amorphous InGaO_x (In/Ga = 3/1), O atom (neighbours Ga at 2.10 Å (which has 5 O), In at 2.20 Å (5 O), In at 2.21 Å (5 O), In at 2.21 Å (6 O)), defect-free, melt-quenched sample 8, broadened by 1 eV, energy scale aligned to the experimental peak of ZnO; r2SCAN with half a core hole (remark: not checked against measurements; a learned potential made the glass); O K-edge XANES peak height (absolute cross section, peak 1 of 3) 1.33 Mb; σ_peak (O K-edge, 2nd of 3 peaks) 1.00 Mb; O K-edge XANES peak cross-section (peak 3 of 3) 0.93 Mb
insertion reaction SiBr4 + SiF2 → SiBr3SiBrF2 in the gas phase; PBE0-D3(BJ)//ωB97X-D3(BJ); enthalpy change from reactants to products at 298 K -156.0 kJ/mol
amorphous TaN with one added Y atom, starting positions at the largest voids, after relaxation, mean over sites; RPBE on r2SCAN geometries (remark: the same calculation in r2SCAN missed its lab check; a learned potential made the glass; an estimate, as the glass settled further at some sites; single hops understate the barrier to diffusion); E_sol at the saddle point of the easiest hop, referenced to bulk Y 1.87 eV
F occupying the oxygen site in underdense a-InGaZnO4 (ρ = 5.53 g cm⁻³), O site, original bond lengths 1.90 Å (Ga), 2.02 Å (Zn), 2.11 Å (In), 2.12 Å (Zn); DD-PBE0 (remark: a learned potential made the glass; not checked against measurements; one site in one model; it settled at another place or with other bonds); Fermi level, counted upwards from the conduction band minimum, at which the ion takes two electrons and parts into a neutral O vacancy and a distant ion (charge +1) -0.06 eV
monoclinic HfO2 (-111) slab, initially bare and then modified by exchanging O for 2 Br (3.1 per nm²), recoil ejection of HfBr from the surface, Hf at z_top − 2.50 Å (z_top = highest atom), HfBr kicked as one unit along the outward normal with its shared ligands, bonded to the surface via 4 Hf-O, 1 Hf-Br and 1 Br-Hf, A = 1.31 nm², T = 0 K; PBEsol on r2SCAN geometries (remark: not checked against measurements); neutral HfBr removal energy at frozen geometry 19.12 eV
Al (Fm-3m, #225), Mn_Al–Ti_Al defect pair, supercell with 108 lattice sites; RPBE on rescaled r2SCAN geometries (remark: not checked against measurements; may not be converged with the k-mesh; only an order of magnitude, with no vibrational entropy); common logarithm of the equilibrium pair formation constant at 100 °C (pairs over the product of unbound solutes, each normalised per host atom, at infinite dilution) 2.1; common logarithm of the equilibrium pair formation constant at 400 °C (pairs over the product of unbound solutes, each normalised per host atom, at infinite dilution) 1.8
SiH3N(CH3)2* → SiH2N(CH3)2* + H* step on Si-terminated CoSi2(111) at an acetylacetonate (acac) precoverage of 3.4 nm⁻², 1.49 nm² cell, acac: acetylacetonate; rev-vdW-DF2 (remark: this method missed its lab check on clean surfaces' barriers; the surface itself rearranges; the layer rearranges into a lower form than its reference; an adsorbed state may be short-lived; it may split as it lands; the layer has a lower arrangement that the search missed; counts from the reactant's rearranged layer; the top may be too high, as its layer is in a higher form than the reactant's); energy barrier for the surface reaction from the adsorbed initial state 1.12 eV
SiO2/4H-SiC(1-100), C atom (bonded to 4 Si at 1.87 to 1.89 Å; 3.2 Å from the defect's centre; 3.7 Å into the 4H-SiC from the interface) at a C vacancy (charge 0; 5.6 Å into the 4H-SiC from the interface) in a stack; HSE06 ΔSCF (remark: atoms' shifts narrowly missed their lab check; one small model of the interface); C 1s CLS vs. the same atom with the defect absent -0.21 eV
PtAl2 (Fm-3m, #225), self-supporting film (orientation (100), thickness 0.49 nm), 3 atomic layers thick, Al-terminated top and bottom, current in the [011] direction at 300 K, site-projected within atomic spheres; r2SCAN; relative contribution of atomic layer 1 from the top (aluminum) to the ballistic conductance 27.1 %; relative contribution of atomic layer 2 from the top (platinum) to the ballistic conductance 45.8 %
baddeleyite (ZrO2), technetium-on-zirconium substitution (Tc_Zr), total magnetization (μB): 2 for q = -1, 1 for q = -2; r2SCAN (remark: the spin is unsure; such energies were too low in their lab check); vertical electron photoionization energy of the defect in charge state -2 0.87 eV
amorphous InZnO_x (In/Zn = 1/2), O atom (bonded to 3 In and 1 Zn; 2.95 Å from the defect) at interstitial H (charge -1; as a hydroxyl; nearest metals Zn at 2.3 Å, Zn at 2.5 Å, In at 2.6 Å, In at 2.6 Å and In at 2.8 Å); r2SCAN (remark: such values missed their lab check; a learned potential made the glass; it may ionize in a larger cell; metals trap two of the electrons, and in HSE06 such forms are almost never as stable as charge +1; includes a lasting rearrangement of the glass); NQCC C_Q for ¹⁷O 1.56 MHz; EFG tensor asymmetry 0.70
a-Na2Si2O5, reaction Na-O + NH3 → Na-NH2 + H-O of one molecule with one Na-O bond, for cleavage of one typical Na–O bond of length 2.33 Å, Na center bound to 5 O, departing O bound to 1 Si and 3 Na, angles at O of 94°, 101° and 113° to the bond; rev-vdW-DF2 on r2SCAN+rVV10 geometries (remark: not checked against measurements; a learned potential made the glass; other bonds change too; the search is unsure in glasses with a metal); E(pre-reaction complex) − E(empty glass) − E(free molecule) -0.09 eV
W2C (P-31m, #162), N_i migration, resting configuration: N substituting for C, displaced C atom pushed off its site, maximum-diffusivity direction within the (001) plane, P_N2 = 1 bar, dilute solution assumed, no compound formed; PBEsol + harmonic transition-state theory on rescaled r2SCAN geometries and vibrations (remark: not checked against measurements; the lowest interstitial has a host atom off its site, which may take a high barrier to reach; in the undisturbed crystal it would dissolve less, bind to vacancies more strongly and perhaps move faster; one saddle of the network is mostly a move of host atoms, with an assumed prefactor; reaching this path from the most stable site may cost more); log₁₀ of the permeability Φ (atoms m⁻¹ s⁻¹) at 100 °C -8.0; log₁₀ of the permeability Φ (atoms m⁻¹ s⁻¹) at 400 °C 3.3; log₁₀ of the permeability Φ (atoms m⁻¹ s⁻¹) at 800 °C 8.6
adsorbed Ta3 cluster on the basal plane of monolayer 1T-SnS2, putative ground state, reactive adsorption included; r2SCAN+rVV10 (remark: this method missed its lab check; it reacts with the surface, and a lower structure may well be missing); E_form per atom (vs. bulk metal) -0.11 eV; E_bind per atom, free-atom reference (positive = stable) 8.41 eV
gas-phase dissociation Te(NH2)(NEt2)⁻ → Te(NH2) + NEt2⁻; ωB97M-V//ωB97X-D3(BJ) (remark: not checked against measurements); dissociation energy at 0 K 1.43 eV
gaseous RhCp(CO)(OH2), name: aqua(carbonyl)(cyclopentadienyl)rhodium; binary-encounter-Bethe (BEB) theory on G0W0 levels//ωB97X-D3(BJ) (remark: not checked against measurements); total ionisation cross section σ_ion for 8 eV electrons 0.478 Å²; total ionisation cross section σ_ion for 10 eV electrons 1.77 Å²; total ionisation cross section σ_ion for 12 eV electrons 3.42 Å²; total ionisation cross section σ_ion for 15 eV electrons 6.14 Å²; total ionisation cross section σ_ion for 20 eV electrons 11.3 Å²; total ionisation cross section σ_ion for 30 eV electrons 18.7 Å²